{"compound": "a single Al adatom on monolayer 1T-HfS2", "method": "rev-vdW-DF2", "remark": "the same calculation in r2SCAN+rVV10 missed its lab check on metal adatoms", "adsorption energy from the free atom (negative if bound) [eV]": -2.537}
{"compound": "Na adatom on Cu(110)", "method": "RPBE", "remark": "the same calculation in r2SCAN+rVV10 missed its lab check on metal adatoms", "adsorption energy from the free atom (negative if bound) [eV]": -1.686}
{"compound": "single Mg adatom on clean TiC(100)", "method": "rev-vdW-DF2", "remark": "the same calculation in r2SCAN+rVV10 missed its lab check on metal adatoms", "adsorption energy from the free atom (negative if bound) [eV]": -0.862}
{"compound": "isolated Ir adatom on strained Ti(0001) (in-plane εxx = εyy = −3%)", "method": "RPBE", "remark": "the same calculation in r2SCAN+rVV10 missed its lab check on metal adatoms; the program warned about an electronic state; the clean slab's structure differs between functionals", "adsorption energy from the free atom (negative if bound) [eV]": -7.682}
{"compound": "H adatom on Fe(100)", "method": "r2SCAN+rVV10", "remark": "not checked against measurements", "adsorption energy from the free atom (negative if bound) [eV]": -2.696}
{"compound": "Ge adatom on Rh(110)", "method": "GGA-PBEsol", "remark": "not checked against measurements", "adsorption energy from the free atom (negative if bound) [eV]": -6.267}
{"compound": "a single Hf adatom on Ru(10-10)", "method": "r2SCAN+rVV10", "remark": "this method missed its lab check on metal adatoms; the slab's magnetism may be an artefact", "adsorption energy from the free atom (negative if bound) [eV]": -7.789}
{"compound": "single Al adatom on Al(111) with 25% of the surface-layer atoms replaced by Mn", "method": "GGA-PBEsol", "remark": "the same calculation in r2SCAN+rVV10 missed its lab check on metal adatoms; the adatom is metastable, as it's lower once it enters or rearranges the surface; the adatom is partly embedded, or the surface buckles under it; the added element's arrangement is assumed", "adsorption energy from the free atom (negative if bound) [eV]": -3.789}
{"compound": "Mn₁ on 1.5% biaxially strained (tensile) graphene", "method": "r2SCAN+rVV10", "remark": "this method missed its lab check on metal adatoms", "adsorption energy from the free atom (negative if bound) [eV]": -0.529}
{"compound": "single O adatom on clean NiAl(110)", "method": "rev-vdW-DF2", "remark": "not checked against measurements", "adsorption energy from the free atom (negative if bound) [eV]": -6.264}
{"compound": "a single Pt adatom on monolayer MoS2 under 3% of biaxial tension", "method": "r2SCAN+rVV10", "remark": "this method missed its lab check on metal adatoms", "adsorption energy from the free atom (negative if bound) [eV]": -3.325}
{"compound": "Pb adatom on Ta(110)", "method": "GGA-PBEsol", "remark": "the same calculation in r2SCAN+rVV10 missed its lab check on metal adatoms", "adsorption energy from the free atom (negative if bound) [eV]": -4.103}
{"compound": "isolated Mo_ad on Au(111) (biaxial tension, ε = 3%)", "method": "r2SCAN+rVV10", "remark": "this method missed its lab check on metal adatoms; the adatom is metastable, as it's lower once it enters or rearranges the surface; functionals disagree on its spin", "adsorption energy from the free atom (negative if bound) [eV]": -2.687}
{"compound": "Co adatom on Nb(100)", "method": "GGA-PBEsol", "remark": "the same calculation in r2SCAN+rVV10 missed its lab check on metal adatoms", "adsorption energy from the free atom (negative if bound) [eV]": -5.994}
{"compound": "isolated Ti adatom on strained Ir(111) (in-plane εxx = εyy = −3%)", "method": "r2SCAN+rVV10", "remark": "this method missed its lab check on metal adatoms", "adsorption energy from the free atom (negative if bound) [eV]": -6.141}
{"compound": "single W adatom on 1.5%-biaxially-tensile-strained monolayer WSe2", "method": "HSE06+D3(BJ)//r2SCAN+rVV10", "remark": "the same calculation in r2SCAN+rVV10 missed its lab check on metal adatoms; the adatom is metastable, as it's lower once it enters or rearranges the surface", "adsorption energy from the free atom (negative if bound) [eV]": -1.453}
{"compound": "single Sb adatom on a WS2 monolayer", "method": "r2SCAN+rVV10", "remark": "not checked against measurements", "adsorption energy from the free atom (negative if bound) [eV]": -0.235}
{"compound": "a single Zr adatom on bare anatase TiO2(101)", "method": "GGA-PBEsol", "remark": "the same calculation in r2SCAN+rVV10 missed its lab check on metal adatoms; the adatom is metastable, as it's lower once it enters or rearranges the surface", "adsorption energy from the free atom (negative if bound) [eV]": -7.054}
{"compound": "isolated Ti adatom on strained Ni(111) (in-plane εxx = εyy = −1.5%)", "method": "r2SCAN+rVV10", "remark": "this method missed its lab check on metal adatoms", "adsorption energy from the free atom (negative if bound) [eV]": -4.894}
{"compound": "S adatom on Mo(100)", "method": "r2SCAN+rVV10", "remark": "not checked against measurements; the slab's magnetism may be an artefact", "adsorption energy from the free atom (negative if bound) [eV]": -6.965}
{"compound": "S adatom on Pd(111)", "method": "r2SCAN+rVV10", "remark": "not checked against measurements; the slab's magnetism may be an artefact", "adsorption energy from the free atom (negative if bound) [eV]": -5.189}
{"compound": "adsorbed Sn monomer on Si(100)-(2×1) with one H at each end of every surface dimer", "method": "r2SCAN+rVV10", "remark": "this method missed its lab check on metal adatoms", "adsorption energy from the free atom (negative if bound) [eV]": -2.167}